DFT results

Nb2CuCS2 in P3m1 / r2SCAN meta-GGA / elastic stiffness c33: 305.0 GPa / elastic stiffness c44: 66.82 GPa / VRH Poisson's ratio: 0.295 / longitudinal acoustic velocity (polycrystalline average): 6.619 km/s / aggregate shear-wave velocity V<sub>S</sub>: 3.568 km/s / θ<sub>D</sub> from elastic constants: 484.3 K
W<sub>3</sub>In in P4/mmm / r2SCAN meta-GGA / elastic stiffness c33: 259.3 GPa / elastic stiffness c44: 128.4 GPa / VRH Poisson's ratio: 0.306 / longitudinal acoustic velocity (polycrystalline average): 4.482 km/s / aggregate shear-wave velocity V<sub>S</sub>: 2.370 km/s / θ<sub>D</sub> from elastic constants: 306.1 K
Zr<sub>5</sub>Se<sub>4</sub> in I4/m / DFT (PBEsol) / elastic stiffness c33: 153.4 GPa / elastic stiffness c44: 55.63 GPa / VRH Poisson's ratio: 0.296 / longitudinal acoustic velocity (polycrystalline average): 4.537 km/s / aggregate shear-wave velocity V<sub>S</sub>: 2.444 km/s / θ<sub>D</sub> from elastic constants: 292.4 K
Ta2P in I4/mcm / DFT (PBEsol) / elastic stiffness c33: 282.9 GPa / elastic stiffness c44: 75.09 GPa / VRH Poisson's ratio: 0.334 / longitudinal acoustic velocity (polycrystalline average): 4.988 km/s / aggregate shear-wave velocity V<sub>S</sub>: 2.492 km/s / θ<sub>D</sub> from elastic constants: 335.8 K
MgCd<sub>2</sub>ZnS<sub>4</sub> in P-42m, with the lattice vectors of MgCd<sub>2</sub>ZnSe<sub>4</sub> / DFT (PBEsol) / elastic stiffness c33: 51.11 GPa / elastic stiffness c44: 28.64 GPa / VRH Poisson's ratio: 0.225 / longitudinal acoustic velocity (polycrystalline average): 4.194 km/s / aggregate shear-wave velocity V<sub>S</sub>: 2.498 km/s / θ<sub>D</sub> from elastic constants: 277.4 K
Cd2SeO in P-4m2 / HISS / elastic stiffness c33: 71.25 GPa / elastic stiffness c44: 20.49 GPa / VRH Poisson's ratio: 0.385 / longitudinal acoustic velocity (polycrystalline average): 4.007 km/s / aggregate shear-wave velocity V<sub>S</sub>: 1.731 km/s / θ<sub>D</sub> from elastic constants: 210.9 K
Cs<sub>2</sub>ScI<sub>5</sub> in P4/mmm / DFT (PBEsol) / elastic stiffness c33: 34.34 GPa / elastic stiffness c44: 2.69 GPa / VRH Poisson's ratio: 0.306 / longitudinal acoustic velocity (polycrystalline average): 1.934 km/s / aggregate shear-wave velocity V<sub>S</sub>: 1.022 km/s / θ<sub>D</sub> from elastic constants: 93.77 K
Sr<sub>2</sub>ZnO<sub>3</sub> in P-3m1, with the lattice vectors of Ca<sub>2</sub>ZnO<sub>3</sub> / DFT-LDA / elastic stiffness c33: 317.7 GPa / elastic stiffness c44: 131.1 GPa / VRH Poisson's ratio: 0.360 / longitudinal acoustic velocity (polycrystalline average): 7.028 km/s / aggregate shear-wave velocity V<sub>S</sub>: 3.285 km/s / θ<sub>D</sub> from elastic constants: 485.2 K
ZrNBr in R-3m / r2SCAN+D3(BJ) / elastic stiffness c33: 48.91 GPa / elastic stiffness c44: 9.39 GPa / VRH Poisson's ratio: 0.298
Cs<sub>2</sub>CuAuC<sub>4</sub> in P4/mmm / DFT (PBEsol) / elastic stiffness c33: 325.9 GPa / elastic stiffness c44: 0.73 GPa / VRH Poisson's ratio: 0.304
ScTaZn<sub>4</sub> in P6<sub>3</sub>mc / r2SCAN meta-GGA / elastic stiffness c33: 216.5 GPa / elastic stiffness c44: 67.93 GPa / VRH Poisson's ratio: 0.264 / longitudinal acoustic velocity (polycrystalline average): 4.959 km/s / aggregate shear-wave velocity V<sub>S</sub>: 2.808 km/s / θ<sub>D</sub> from elastic constants: 373.1 K
BaPt<sub>2</sub>Si in P6<sub>3</sub>/mmc / DFT (PBEsol) / elastic stiffness c33: 113.6 GPa / elastic stiffness c44: 19.15 GPa / VRH Poisson's ratio: 0.360 / longitudinal acoustic velocity (polycrystalline average): 3.460 km/s / aggregate shear-wave velocity V<sub>S</sub>: 1.619 km/s / θ<sub>D</sub> from elastic constants: 193.2 K
Ga<sub>4</sub>C<sub>3</sub> in R-3m, with the lattice vectors of Al<sub>4</sub>C<sub>3</sub> / DFT (PBEsol) / elastic stiffness c33: 391.7 GPa / elastic stiffness c44: 103.5 GPa / VRH Poisson's ratio: 0.256 / longitudinal acoustic velocity (polycrystalline average): 7.366 km/s / aggregate shear-wave velocity V<sub>S</sub>: 4.219 km/s / θ<sub>D</sub> from elastic constants: 618.5 K
MgHgSn2P4 in I-4 / PBEsol+D3 / elastic stiffness c33: 95.58 GPa / elastic stiffness c44: 39.73 GPa / VRH Poisson's ratio: 0.323 / longitudinal acoustic velocity (polycrystalline average): 4.718 km/s / aggregate shear-wave velocity V<sub>S</sub>: 2.413 km/s / θ<sub>D</sub> from elastic constants: 277.1 K
CoGe<sub>2</sub> in I4/mcm / DFT (PBEsol) / elastic stiffness c33: 283.5 GPa / elastic stiffness c44: 53.14 GPa / VRH Poisson's ratio: 0.282 / longitudinal acoustic velocity (polycrystalline average): 5.581 km/s / aggregate shear-wave velocity V<sub>S</sub>: 3.076 km/s / θ<sub>D</sub> from elastic constants: 428.2 K
YCuSi in P6<sub>3</sub>/mmc / r2SCAN meta-GGA / elastic stiffness c33: 110.1 GPa / elastic stiffness c44: 62.71 GPa / VRH Poisson's ratio: 0.252 / longitudinal acoustic velocity (polycrystalline average): 5.803 km/s / aggregate shear-wave velocity V<sub>S</sub>: 3.340 km/s / θ<sub>D</sub> from elastic constants: 416.6 K
InGaAl5Sb7 in R3m / DFT (PBEsol) / elastic stiffness c33: 99.83 GPa / elastic stiffness c44: 24.53 GPa / VRH Poisson's ratio: 0.271 / hardness (Vickers, empirical estimate): 4.206 GPa / longitudinal acoustic velocity (polycrystalline average): 4.365 km/s / aggregate shear-wave velocity V<sub>S</sub>: 2.445 km/s
Ti2Au2C in R-3m / DFT (PBEsol) / elastic stiffness c33: 287.6 GPa / elastic stiffness c44: 66.76 GPa / VRH Poisson's ratio: 0.325 / longitudinal acoustic velocity (polycrystalline average): 4.699 km/s / aggregate shear-wave velocity V<sub>S</sub>: 2.393 km/s / θ<sub>D</sub> from elastic constants: 329.1 K
BaRu<sub>2</sub>GeP in I4mm / r2SCAN meta-GGA / elastic stiffness c33: 72.59 GPa / elastic stiffness c44: 46.18 GPa / VRH Poisson's ratio: 0.246 / longitudinal acoustic velocity (polycrystalline average): 4.452 km/s / aggregate shear-wave velocity V<sub>S</sub>: 2.586 km/s / θ<sub>D</sub> from elastic constants: 311.8 K
LaIr<sub>2</sub>In<sub>2</sub> in I4/mmm / r2SCAN meta-GGA / elastic stiffness c33: 167.8 GPa / VRH Poisson's ratio: 0.419 / longitudinal acoustic velocity (polycrystalline average): 3.482 km/s / aggregate shear-wave velocity V<sub>S</sub>: 1.298 km/s / θ<sub>D</sub> from elastic constants: 156.1 K
Ti4MgSiC2 in P-6m2 / HSE06 hybrid DFT / elastic stiffness c33: 258.0 GPa / elastic stiffness c44: 64.12 GPa / VRH Poisson's ratio: 0.225 / longitudinal acoustic velocity (polycrystalline average): 7.996 km/s / aggregate shear-wave velocity V<sub>S</sub>: 4.763 km/s / θ<sub>D</sub> from elastic constants: 652.2 K
Ca3PBrCl2 in P4/mmm / HSE06 hybrid DFT / elastic stiffness c33: 98.51 GPa / elastic stiffness c44: 21.87 GPa / VRH Poisson's ratio: 0.225 / longitudinal acoustic velocity (polycrystalline average): 5.442 km/s / aggregate shear-wave velocity V<sub>S</sub>: 3.243 km/s / θ<sub>D</sub> from elastic constants: 354.7 K
Mg<sub>3</sub>SeTe<sub>2</sub> in I-4m2 / DFT (PBEsol) / elastic stiffness c33: 47.06 GPa / elastic stiffness c44: 17.58 GPa / VRH Poisson's ratio: 0.358 / longitudinal acoustic velocity (polycrystalline average): 3.928 km/s / aggregate shear-wave velocity V<sub>S</sub>: 1.848 km/s / θ<sub>D</sub> from elastic constants: 197.6 K
TaPt<sub>2</sub>SSe<sub>5</sub> in P3m1 / rVV10 / elastic stiffness c33: 37.54 GPa / elastic stiffness c44: 16.98 GPa / VRH Poisson's ratio: 0.263
BaMgO2 in P4/mmm / r2SCAN meta-GGA / elastic stiffness c33: 174.6 GPa / elastic stiffness c44: 52.84 GPa / VRH Poisson's ratio: 0.271 / longitudinal acoustic velocity (polycrystalline average): 5.783 km/s / aggregate shear-wave velocity V<sub>S</sub>: 3.244 km/s / θ<sub>D</sub> from elastic constants: 420.4 K
PdNi<sub>2</sub>InSb in P3m1 / HSE06 hybrid DFT / elastic stiffness c33: 207.1 GPa / elastic stiffness c44: 48.00 GPa / VRH Poisson's ratio: 0.350 / longitudinal acoustic velocity (polycrystalline average): 4.518 km/s / aggregate shear-wave velocity V<sub>S</sub>: 2.172 km/s / θ<sub>D</sub> from elastic constants: 286.9 K